First-principles data

ordered Sn$_{0.5}$Ge$_{0.5}$SSe in P3m1, trigonal | LDA | theoretical gap between the highest occupied and lowest unoccupied levels: 0.069 eV
ordered In$_{0.5}$Al$_{0.5}$P$_{0.375}$As$_{0.625}$ in Cm, monoclinic, cadmium incorporated on the indium sublattice (site 2 of 4), sublattice concentration 1/8 | HSE06 | theoretical gap between the highest occupied and lowest unoccupied levels: 0.000 eV
Na$_2$BeGeSe$_4$ in I$\bar{4}$, tetragonal, aluminum incorporated on the germanium sublattice, sublattice concentration 1/4 | HSE06 | theoretical gap between the highest occupied and lowest unoccupied levels: 0.000 eV
SnSi$_2$Ge$_3$ in Pmm2, orthorhombic, neutral vacant germanium site (site 6 of 6), 24-atom simulation cell | LDA | theoretical gap between the highest occupied and lowest unoccupied levels: 0.000 eV
Pb$_3$Sn$_3$SeTe$_5$ in P2/m, monoclinic, aluminum incorporated on the lead sublattice (next to 6 Te), sublattice concentration 1/6 | LDA | theoretical gap between the highest occupied and lowest unoccupied levels: 0.000 eV
SnSi$_6$ in R3m, rhombohedral | r²SCAN+rVV10+SOC | theoretical gap between the highest occupied and lowest unoccupied levels: 0.016 eV
ordered YSc$_{1.5}$In$_{1.5}$N$_4$ in Cmm2, orthorhombic, carbon incorporated on the nitrogen sublattice (next to 1 In, 3 Sc and 2 Y), sublattice concentration 1/16 | DD-r²SCANH | theoretical gap between the highest occupied and lowest unoccupied levels: 1.308 eV | total magnetic moment per cell: 1 μB | maximum site-projected spin moment: 0.589 μB
Y$_3$VO$_6$ in R$\bar{3}$, rhombohedral, chlorine incorporated on the oxygen sublattice (site 2 of 2), sublattice concentration 1/24 | HSE06 | theoretical gap between the highest occupied and lowest unoccupied levels: 1.414 eV | total magnetic moment per cell: 9 μB | maximum site-projected spin moment: 2.327 μB
pyrite-type PdN$_2$, iridium incorporated on the palladium sublattice, sublattice concentration 1/16 | r²SCAN+rVV10 | theoretical gap between the highest occupied and lowest unoccupied levels: 0.000 eV
TlAlMo$_2$O$_8$ in P$\bar{3}$m1, trigonal, neutral vacant oxygen site (1-fold site), 36-atom simulation cell | HISS | theoretical gap between the highest occupied and lowest unoccupied levels: 3.190 eV
ordered Ga$_{0.5}$Al$_{1.5}$BP$_3$ in C2, monoclinic, germanium incorporated on the phosphorus sublattice (next to 2 Al and 2 B), sublattice concentration 1/18 | HSE06 | theoretical gap between the highest occupied and lowest unoccupied levels: 0.429 eV | total magnetic moment per cell: 1 μB | maximum site-projected spin moment: 0.153 μB
Ge3Si5 in P-4m2, neutral Ge vacancy (site 2 of 2), 32-atom cell | TASK | theoretical gap between the highest occupied and lowest unoccupied levels: 0.000 eV
Sn$_2$Ge$_4$SeTe$_5$ in Pm, monoclinic, lead incorporated on the germanium sublattice (next to 6 Te), sublattice concentration 1/8 | r²SCAN+SOC | theoretical gap between the highest occupied and lowest unoccupied levels: 0.084 eV
ZnGa$_2$SnN$_4$ in I$\bar{4}$, tetragonal, neutral zinc-on-tin antisite, 40-atom simulation cell | HSE06 (remark: doubtful: the run may have ended in a false, metastable or unconverged electronic or spin state) | theoretical gap between the highest occupied and lowest unoccupied levels: 0.000 eV
Sr$_2$La$_4$Sn$_3$O$_2$ in I4/mmm, tetragonal | HSE06 | theoretical gap between the highest occupied and lowest unoccupied levels: 0.000 eV
PbTi3O7 in P21/m, Au substituting for Pb, 1 in 4 | HSE06 | theoretical gap between the highest occupied and lowest unoccupied levels: 1.612 eV | total magnetic moment per cell: 1 μB | maximum site-projected spin moment: 0.565 μB
NaBe$_4$As$_3$ in P4/mmm, tetragonal, mercury incorporated on the sodium sublattice, sublattice concentration 1/8 | PBEsol | theoretical gap between the highest occupied and lowest unoccupied levels: 0.000 eV | theoretical widest DOS gap near the Fermi level E$_F$: 0.248 eV
ordered W$_{0.25}$Mo$_{0.75}$S$_{0.5}$Te$_{1.5}$ in P3m1, trigonal, antimony incorporated on the tellurium sublattice (site 5 of 6), sublattice concentration 1/18 | HSE06 | theoretical gap between the highest occupied and lowest unoccupied levels: 0.000 eV
Pb$_7$SnS$_4$Se$_4$ in P2/m, monoclinic, neutral vacant selenium site, 32-atom simulation cell | HSE06 | theoretical gap between the highest occupied and lowest unoccupied levels: 0.024 eV
ordered Mg$_{0.4}$Cd$_{0.2}$Zn$_{0.4}$Se in Imm2, orthorhombic, antimony incorporated on the selenium sublattice (next to 3 Mg and 1 Zn), 2.86% Sb doping | HSE06 | theoretical gap between the highest occupied and lowest unoccupied levels: 1.190 eV | total magnetic moment per cell: 1 μB | maximum site-projected spin moment: 0.454 μB
GeLi2Se4Zr in P2/m, monoclinic, selenium-site phosphorus (next to 2 Ge, 3 Li and 1 Zr), doped with 6.25% phosphorus | r2SCAN | theoretical gap between the highest occupied and lowest unoccupied levels: 0.000 eV
Cu4In3AlO8 in C2/m, neutral O interstitial, 32-atom cell | HSE06 | theoretical gap between the highest occupied and lowest unoccupied levels: 0.703 eV | total magnetic moment per cell: 2 μB | maximum site-projected spin moment: 0.512 μB
BiCsNb2O7 in Pmc21, orthorhombic, oxygen-site nitrogen (site 4 of 4), site fraction 1/28 | HSE06 | theoretical gap between the highest occupied and lowest unoccupied levels: 1.922 eV | total magnetic moment per cell: 1 μB | maximum site-projected spin moment: 0.673 μB
Ge$_3$P$_4$ in P$\bar{4}$3m, cubic, neutral germanium-on-phosphorus antisite, 28-atom simulation cell | LDA | theoretical gap between the highest occupied and lowest unoccupied levels: 0.000 eV